When BiLa4Mg4Sb3O2 (space group No. 38) is calculated with DFT-PBEsol, the density of electronic states g(E) within roughly 0.4 eV on either side of the Fermi level is 0.461 states/eV per atom, the G_Hill is 40.27 GPa, the VRH Young's modulus is 101.4 GPa, the Voigt-Reuss-Hill Poisson ratio ν_VRH is 0.259, the isotropic aggregate VP is 4.375 km/s and the vt (polycrystal) is 2.496 km/s.
When AuBF5 (space group P4/n) is calculated with r²SCAN-L (remark: doubtful: differences from other cells or methods may come from unequal k-meshes, smearings or other settings), the density of electronic states g(E) within roughly 0.4 eV on either side of the Fermi level is 0.154 states/eV per atom.
We ran DFT-PBEsol on scandium chromium oxide (ScCrO4) (space group No. 141) (spin-unpolarized) and found that its density of electronic states g(E) within roughly 0.4 eV on either side of the Fermi level is 0.759 states/eV per atom and its energy relative to the FM-initialized state is 156.9 meV per Cr atom.
When InNi4 intermetallic (space group No. 71) (spin-unpolarized) is calculated with DFT-PBEsol, the density of electronic states g(E) within roughly 0.4 eV on either side of the Fermi level is 1.557 states/eV per atom and the total energy minus that of the run with ferromagnetic starting moments is 7.98 meV per Ni atom.
We ran GAM on Zr2CoIn8 intermetallic (space group No. 123) and found that its density of electronic states g(E) within roughly 0.4 eV on either side of the Fermi level is 0.501 states/eV per atom.
When CuCr5Se8 (space group F-43m) (-1.2% biaxial strain in the (001) plane) is calculated with DFT-PBEsol, the density of electronic states g(E) within roughly 0.4 eV on either side of the Fermi level is 0.300 states/eV per atom, the spin polarization near the Fermi level is 90.25 %, the largest single-site spin moment (m_max) is 3.287 Bohr magnetons, the total energy per atom referenced to zero strain is 1.630 meV/atom and the average in-plane stress (σxx + σyy)/2 (tensile > 0) is -1.081 GPa.
We ran r²SCAN-L on Sn2Si4C5Ge (space group No. 25) and found that its density of electronic states g(E) within roughly 0.4 eV on either side of the Fermi level is 0.060 states/eV per atom.
When titanium zirconium molybdenum selenide (Ti2ZrMoSe8) (space group No. 10) is calculated with mBEEF, the density of electronic states g(E) within roughly 0.4 eV on either side of the Fermi level is 0.296 states/eV per atom, the spin polarization near the Fermi level is 51.19 % and the largest single-site spin moment (m_max) is 1.917 Bohr magnetons.
When V2Pd intermetallic (space group No. 63) is calculated with r²SCAN+rVV10, the density of electronic states g(E) within roughly 0.4 eV on either side of the Fermi level is 1.001 states/eV per atom.
We ran DFT-HSE06 on TiCu3Al8 intermetallic (space group No. 21) (at p = 12 GPa) and found that its density of electronic states g(E) within roughly 0.4 eV on either side of the Fermi level is 0.261 states/eV per atom.
We ran HSE06+D3(BJ) on ordered Hf0.25Zr0.25Ti0.5Te2 (space group No. 10) (-2.25% [100] uniaxial strain, lateral dimensions fixed) and found that its density of electronic states g(E) within roughly 0.4 eV on either side of the Fermi level is 0.249 states/eV per atom.
When molybdenum vanadium telluride (MoVTe4) (space group No. 164) (+1% biaxial strain parallel to (0001)) is calculated with rev-vdW-DF2, the density of electronic states g(E) within roughly 0.4 eV on either side of the Fermi level is 0.345 states/eV per atom, the spin polarization near the Fermi level is -18.41 %, the largest single-site spin moment (m_max) is 0.852 Bohr magnetons, the total energy per atom referenced to zero strain is 2.004 meV/atom and the average in-plane stress (σxx + σyy)/2 (tensile > 0) is 1.297 GPa.
When zirconium tantalum molybdenum sulfide (ZrTaMo2S8) (space group No. 25) is calculated with MS-PBEl, the density of electronic states g(E) within roughly 0.4 eV on either side of the Fermi level is 0.480 states/eV per atom.
We ran r²SCAN+D3(BJ) on W3NbSe6Te2 (space group No. 187) (ε_[1-100] = -0.8%, uniaxial) and found that its density of electronic states g(E) within roughly 0.4 eV on either side of the Fermi level is 0.251 states/eV per atom, its total energy per atom referenced to zero strain is 0.000 meV/atom and its uniaxial stress (+ tensile, − compressive) is -0.476 GPa.
We ran r²SCAN+D3(BJ) on Sb4S3 (space group No. 166) (-1.5% biaxial strain parallel to (0001)) and found that its density of electronic states g(E) within roughly 0.4 eV on either side of the Fermi level is 0.098 states/eV per atom, its total energy per atom referenced to zero strain is 3.358 meV/atom and its average in-plane stress (σxx + σyy)/2 (tensile > 0) is -1.389 GPa.
When calcium yttrium selenide (CaYSe2) (space group No. 123) is calculated with MGGAC, the density of electronic states g(E) within roughly 0.4 eV on either side of the Fermi level is 0.287 states/eV per atom.